DFT results

Q: What does TASK give for interstitial hydrogen close to the interface between Al2SiO5 and GaN(0001) (2.8 Å inside the amorphous Al2SiO5 from interface 2, where it meets the N face (000-1) of GaN, charge +1 geometry bonded to 1 O, charge -1 geometry bonded to 1 Al) (remark: one site in one model; not converged with the cell's size; its depth differs with its charge; the same calculation in HSE06 missed its lab check)?
A: The trap energy ET − EV for the +1/-1 transition, with respect to the GaN valence band is 2.88 eV.

Q: What does HISS give for a near-interface Ga vacancy, Al2O3 on (0001) GaN (interface 1 (Al2O3 on Ga-polar GaN(0001)), 3.4 Å into the GaN) (remark: one site in one model; a metastable level in HSE06; the defect moves or rebonds away from this site; includes a wider rearrangement of the stack; the same calculation in HSE06 missed its lab check)?
A: The trap energy ET − EV for the +2/+1 transition, with respect to the GaN valence band is 3.51 eV and the trap energy ET − EV for the +1/0 transition, with respect to the GaN valence band is 1.30 eV.

Task: estimate the DFT-HSE06 result for an N dangling bond (two Si back-bonds) with O at the N site, near the polar-face Si3N4/GaN interface (Si3N4/GaN interface #2 (N-polar, (000-1)), 2.5 Å on the amorphous Si3N4 side) (remark: one site in one model; the glass itself may hold the carrier; this method missed its lab check).
Answer: trap energy ET − EV for the +2/+1 transition, with respect to the GaN valence band 0.66 eV

Task: estimate the TASK result for an N vacancy in the interfacial region of pseudomorphic Al0.25Ga0.75N on GaN(0001) (1.6 Å into the Al0.25Ga0.75N from interface 2, the N face, (000-1), of GaN against Al0.25Ga0.75N) (remark: one site in one model; one charge is only metastable; the same calculation in HSE06 missed its lab check).
Answer: trap energy ET − EV for the +3/+1 transition, with respect to the GaN valence band -0.09 eV and trap energy ET − EV for the +2/+1 transition, with respect to the GaN valence band -0.18 eV

Q: What does HISS give for an N vacancy decorated with 2 F atoms in the interfacial region of SiO2 on the polar faces of GaN (interface 1 (SiO2 on Ga-polar GaN(0001)), 1.3 Å into the GaN) (remark: one site in one model; the same calculation in HSE06 missed its lab check)?
A: The trap energy ET − EV for the +1/-1 transition, with respect to the GaN valence band is 3.23 eV.

Task: estimate the TASK result for an N vacancy in the interfacial region of pseudomorphic Al0.5Ga0.5N on GaN(0001) (d = 4.2 Å from interface 1 into GaN, (0001) Ga-face of GaN abutting Al0.5Ga0.5N, NN: 4 Ga) (remark: one site in one model; the same calculation in HSE06 missed its lab check).
Answer: trap energy ET − EV for the +1/0 transition, with respect to the GaN valence band 2.69 eV and trap energy ET − EV for the 0/-1 transition, with respect to the GaN valence band 2.72 eV